DFT results

the antipolar Pbca phase of Hf0.5Zr0.5O2 with Al substituted on 6.25% of the cation sites and 1.56% of the O sites vacant for charge compensation (lattice-matched to the polar phase's (001) plane under +3% biaxial strain, own minimum-energy orientation, cation disorder from a single Hf15Zr15Al2O63 SQS) was studied in r²SCAN+rVV10, where its effective coordination number of Al equals 4.7, its mean bond length of Al equals 1.920 Å, its effective coordination number of Hf equals 6.8, its mean bond length of Hf equals 2.152 Å, its effective coordination number of Zr equals 6.5 and its mean bond length of Zr equals 2.159 Å.
Within r²SCAN+rVV10, Y-substituted AlN in the zinc blende structure, with an Y cation site fraction of 16.7% (no applied stress, one SQS realization with cell contents Al40Y8N48) is found to have an effective coordination number of Al of 4.0, a mean bond length of Al of 1.909 Å, an effective coordination number of Y of 4.0, a mean bond length of Y of 2.202 Å, an effective coordination number of N of 3.7 and a mean bond length of N of 1.926 Å.
Within r²SCAN+rVV10, rock salt-type AlN:Mg,Ti (8.33% Mg, 8.33% Ti, relative to all cations) (no applied stress, one SQS realization with cell contents Al40Mg4Ti4N48) is found to have an effective coordination number of Al of 6.0, a mean bond length of Al of 2.028 Å, an effective coordination number of Ti of 5.9, a mean bond length of Ti of 2.045 Å, an effective coordination number of Mg of 6.0 and a mean bond length of Mg of 2.111 Å.
wurtzite Al0.75Sc0.25N with Zn on 4.17% of the cation sites and O on 4.17% of the anion sites (stress-free, one quasi-random Al34Sc12Zn2N46O2 cell) was studied in r²SCAN+rVV10, where its effective coordination number of Al equals 4.0, its mean bond length of Al equals 1.898 Å, its effective coordination number of Sc equals 4.0, its mean bond length of Sc equals 2.071 Å, its effective coordination number of Zn equals 3.7 and its mean bond length of Zn equals 2.025 Å.
Within r²SCAN+rVV10, Gd-substituted Al0.67Sc0.33N in the zinc blende structure, with a Gd cation site fraction of 2.08% (no applied stress, one SQS realization with cell contents Al31Sc16GdN48) is found to have an effective coordination number of Al of 4.0, a mean bond length of Al of 1.913 Å, an effective coordination number of Sc of 4.0, a mean bond length of Sc of 2.075 Å, an effective coordination number of Gd of 4.0 and a mean bond length of Gd of 2.218 Å.
Lu-substituted AlN in the zinc blende structure, with a Lu cation site fraction of 8.33% (no applied stress, one SQS realization with cell contents Al44Lu4N48) was studied in r²SCAN+rVV10, where its effective coordination number of Al equals 4.0, its mean bond length of Al equals 1.899 Å, its effective coordination number of Lu equals 4.0, its mean bond length of Lu equals 2.131 Å, its effective coordination number of N equals 3.9 and its mean bond length of N equals 1.907 Å.
Within r²SCAN+rVV10, AlN in the flat-layer P6_3/mmc-type hexagonal structure (planarity imposed), 33.3% of cation sites occupied by Dy (no applied stress, one SQS realization with cell contents Al32Dy16N48) is found to have an effective coordination number of Al of 4.0, a mean bond length of Al of 1.958 Å, an effective coordination number of Dy of 4.7, a mean bond length of Dy of 2.256 Å, an effective coordination number of N of 3.7 and a mean bond length of N of 2.013 Å.
wurtzite Al0.67Sc0.33N with substitutional Zn on 18.8% of cations, charge-compensated by N vacancies on 6.25% of the N sublattice (no applied stress, one SQS realization with cell contents Al23Sc16Zn9N45) was studied in r²SCAN+rVV10, where its effective coordination number of Al equals 3.9, its mean bond length of Al equals 1.897 Å, its effective coordination number of Sc equals 4.1, its mean bond length of Sc equals 2.096 Å, its effective coordination number of Zn equals 3.1 and its mean bond length of Zn equals 1.972 Å.
wurtzite AlN with In on 16.7% of the cation sites ((0001) film at -2% biaxial strain, one quasi-random Al40In8N48 cell) was studied in r²SCAN+rVV10, where its effective coordination number of Al equals 4.0, its mean bond length of Al equals 1.881 Å, its effective coordination number of In equals 4.0, its mean bond length of In equals 2.096 Å, its effective coordination number of N equals 3.8 and its mean bond length of N equals 1.899 Å.
zinc blende AlN doped with Zr on 18.8% of cation sites, charge-compensated by cation vacancies on 6.25% of cation sites (no applied stress, one SQS realization with cell contents Al36Zr9N48) was studied in r²SCAN+rVV10, where its effective coordination number of Al equals 3.9, its mean bond length of Al equals 1.895 Å, its effective coordination number of Zr equals 3.9, its mean bond length of Zr equals 2.076 Å, its effective coordination number of N equals 3.6 and its mean bond length of N equals 1.917 Å.
the anatase polymorph of TiO2 with 1 Al and 1 P incorporated substitutionally at Ti sites for every 8 formula units (most favorable arrangement found, P1 symmetry, no external stress) was studied in r²SCAN+rVV10 (remark: not checked against measurements), where its effective coordination number of Al equals 5.6, its largest displacement of Al from its ideal site equals 0.16 Å, its mean bond length of P equals 1.547 Å, its shortest bond of P equals 1.520 Å, its effective coordination number of P equals 4 and its largest displacement of P from its ideal site equals 0.61 Å.
Within r²SCAN+rVV10, wurtzite Al0.67Sc0.33N with La on 4.17% of the cation sites (stress-free, one quasi-random Al30Sc16La2N48 cell) is found to have an effective coordination number of Al of 4.0, a mean bond length of Al of 1.913 Å, an effective coordination number of Sc of 4.0, a mean bond length of Sc of 2.085 Å, an effective coordination number of La of 4.1 and a mean bond length of La of 2.335 Å.